First-principles data

When BaZr₄S₈ (barium zirconium sulfide) (R3̄m, rhombohedral) is calculated with r²SCAN, the shear modulus is 26 GPa and the Young's modulus is 64 GPa.

When Tc5Co (Cmmm) is calculated with r²SCAN, the shear modulus is 137 GPa and the Young's modulus is 355 GPa.

We ran r²SCAN+U on Lu₁₆Cu₁₅MoO₄₈ (lutetium copper molybdenum oxide) (P1̄, triclinic) and found that its shear modulus is 65 GPa and its Young's modulus is 171 GPa.

We ran r²SCAN+rVV10 on La₁₆Pd₁₅SnSb₃₂ (lanthanum palladium tin antimonide) (I4̄2m, tetragonal) and found that its shear modulus is 31 GPa and its Young's modulus is 81 GPa.

When GaZn₂O₂N (Cmc2₁, orthorhombic) is calculated with r²SCAN, the shear modulus is 63 GPa and the Young's modulus is 167 GPa.

When CrFeCo₄Al₂ intermetallic (R3̄m, rhombohedral) is calculated with r²SCAN, the shear modulus is 116 GPa and the Young's modulus is 293 GPa.

We ran r²SCAN on Ti₂Nb₂C₃ (titanium niobium carbide) (C2/m, monoclinic) and found that its shear modulus is 135 GPa and its Young's modulus is 336 GPa.

We ran r²SCAN on Gd₃Sc₅O₁₂ (gadolinium scandium oxide) (Ia3̄d, cubic) and found that its shear modulus is 65 GPa and its Young's modulus is 171 GPa.

When MnFeCo14 (Cmmm) is calculated with r²SCAN, the shear modulus is 105 GPa and the Young's modulus is 269 GPa.

We ran r²SCAN on CsSbSe₂ (P2₁/c, monoclinic) and found that its shear modulus is 8 GPa and its Young's modulus is 20 GPa.

When AuGeTe (Pca2₁, orthorhombic) is calculated with r²SCAN, the shear modulus is 25 GPa and the Young's modulus is 68 GPa.

We ran r²SCAN+rVV10 on Sc₆Rh₇Al₁₆ intermetallic (Fm3̄m, cubic) and found that its shear modulus is 74 GPa and its Young's modulus is 189 GPa.